{"compound": "monoclinic Mg2InAl3O8", "space_group": "Cm", "system": "biaxial ε∥ = -2.4%, (100) plane", "method": "GGA-PBEsol", "remark": "doubtful", "directionally averaged hole effective mass (harmonic mean) [m0]": 3.944}
{"compound": "AgHgPS3", "space_group": "Cc", "method": "mBJ", "directionally averaged hole effective mass (harmonic mean) [m0]": 1.539}
{"compound": "Rh2O3", "space_group": "R-3c", "system": "+3% biaxial strain in the (0001) plane, other dimensions held", "method": "GGA-PBE", "directionally averaged hole effective mass (harmonic mean) [m0]": 2.048, "energy relative to the unstrained structure [meV per atom]": 29.22, "mean in-plane stress (negative in compression) [GPa]": 13.39}
{"compound": "cubic Mg4ZrN4", "space_group": "P-43m", "method": "optB88-vdW", "directionally averaged hole effective mass (harmonic mean) [m0]": 1.209}
{"compound": "double perovskite Cs2NaBiBr6", "method": "SCAN", "directionally averaged hole effective mass (harmonic mean) [m0]": 1.924}
{"compound": "trigonal WMoS2Se2", "space_group": "P3m1", "system": "-1% uniaxial deformation along [11-20]", "method": "GFN1-xTB (tight binding)", "directionally averaged hole effective mass (harmonic mean) [m0]": 0.678, "energy relative to the unstrained structure [meV per atom]": 0.923, "σ (uniaxial, tension positive) [GPa]": -1.657}
{"compound": "tetragonal Cs2RbI3", "space_group": "I4/mmm", "method": "GGA-PBE", "directionally averaged hole effective mass (harmonic mean) [m0]": 1.408, "VRH shear modulus G [GPa]": 4.27, "Young's modulus E in the Hill approximation [GPa]": 10.91, "elastic stiffness constant C11 [GPa]": 13.19, "elastic stiffness constant C12 [GPa]": 8.43}
{"compound": "rhombohedral barium titanate", "system": "+3% [0001] uniaxial strain, lateral dimensions fixed", "method": "GGA-PBEsol", "remark": "doubtful", "directionally averaged hole effective mass (harmonic mean) [m0]": 1.238}
{"compound": "YTlOSe", "space_group": "Pmm2", "system": "-0.8% biaxial strain in the (010) plane", "method": "GGA-PBEsol", "directionally averaged hole effective mass (harmonic mean) [m0]": 0.498}
{"compound": "hexagonal W3MoTe8", "space_group": "P-6m2", "method": "rev-vdW-DF2", "remark": "doubtful", "directionally averaged hole effective mass (harmonic mean) [m0]": 0.511}
{"compound": "orthorhombic SrH2 (strontium hydride)", "space_group": "Pnma", "system": "fixed BaH2 cell", "method": "PBEsol+D3(BJ)", "remark": "doubtful", "directionally averaged hole effective mass (harmonic mean) [m0]": 2.443}
{"compound": "Na2TaNbO6", "space_group": "R3", "system": "+1% biaxial strain in the (0001) plane", "method": "AM05", "remark": "doubtful", "directionally averaged hole effective mass (harmonic mean) [m0]": 3.983}
{"compound": "ScTaO4", "space_group": "I-4m2", "method": "r²SCAN", "directionally averaged hole effective mass (harmonic mean) [m0]": 1.732}
{"compound": "Pb2ZrTiO6", "space_group": "Imm2", "system": "+1.5% shear strain between [010] and [001]", "method": "GGA-PBE", "directionally averaged hole effective mass (harmonic mean) [m0]": 0.574, "energy relative to the unstrained structure [meV per atom]": 0.204, "shearing stress (τ) [GPa]": 0.454}
{"compound": "monoclinic InGa2Al3N6", "space_group": "Cm", "method": "LDA", "remark": "doubtful", "directionally averaged hole effective mass (harmonic mean) [m0]": 0.731}
{"compound": "La8N4S3Se3", "space_group": "Pm", "system": "-2.25% biaxial strain in the (001) plane, other dimensions held", "method": "GGA-PBEsol", "directionally averaged hole effective mass (harmonic mean) [m0]": 0.961, "energy relative to the unstrained structure [meV per atom]": 12.05, "mean in-plane stress (negative in compression) [GPa]": -3.587}